formula & symmetry & system & theory & remark & result \\
\hline
tetragonal Ca$_{2}$AgIn$_{8}$ & P4/mmm & neutral silver vacancy (VAg), 44-atom simulation cell, with respect to the elemental phases & r2SCAN & - & defect formation energy 0.34 eV \\
monoclinic MgSc$_{2}$ZrO & P2/m & selenium replacing oxygen (SeO), 1/6 substitution & r2SCAN & - & a-axis lattice constant 4.515 angstrom; unit cell dimension b 4.541 angstrom; c-axis length 4.654 angstrom; mean dopant–neighbour distance over the 6 closest atoms 2.513 angstrom; change in cell volume per atom 6.327 % \\
monoclinic BeZnS$_{2}$ & Cm & - & PBEsol & - & hole eff. mass (directional harmonic avg.) 0.472 mₑ; G$_{H}$ 47.24 GPa; modulus of elasticity (Hill average) 120.0 GPa; Poisson's ratio (Voigt–Reuss–Hill average) 0.271; polycrystalline P-wave velocity 6.569 km/s \\
Co7Pd & P-6m2 & neutral Co vacancy (site 1 of 3), 24-atom cell & PBEsol+DMFT & - & largest lasting magnetic moment of any d shell in the paramagnetic regime 1.063 μ_B; largest instantaneous d-shell moment m$_{inst}$ 1.708 μ_B \\
tetragonal RuIn$_{3}$ (100) surface & P4$_{2}$/mnm & t$_{film}$ = 10.5 Å & vdW-DF3-opt2 & - & work function 4.27 eV \\
monoclinic LuScMnFe$_{3}$C$_{4}$ & C2 & - & HSE06 & - & near-Fermi-level density of states (DOS, window half-width ≈ 0.4 eV) 0.345 states/eV per atom; mixing enthalpy with respect to F222 LuScMn$_{4}$C$_{4}$ and F222 LuScFe$_{4}$C$_{4}$ -15.41 meV atom⁻¹ \\
NaAcFeH6 & P3m1 & neutral H interstitial, 27-atom cell & HLE17 & - & total spin magnetic moment of the cell 1 μ_B; largest on-site spin moment 0.668 μ_B \\
cubic WCrMn$_{4}$ & F$\bar{4}$3m & rhenium replacing tungsten (ReW), 1/4 substitution & TM & doubtful: it includes the strain energy of another functional's geometry & substitution energy -0.29 eV \\
VHg2Ga & P4/mmm & - & r2SCAN+SOC & - & volume 17.5 Å^3/atom \\
monoclinic LaY$_{5}$N$_{6}$ & C2/m & - & r2SCAN & - & E$_{f}$ -1.87 eV atom⁻¹ \\
hexagonal Ir$_{2}$B$_{3}$ (10$\bar{1}$0) surface & P6$_{3}$/mmc & t$_{film}$ = 8.0 Å & r2SCAN & - & work function 5.22 eV \\
orthorhombic NbW$_{2}$Mo$_{4}$ (110) surface & Fmmm & t$_{film}$ = 5.1 Å & r2SCAN & - & work function 4.11 eV \\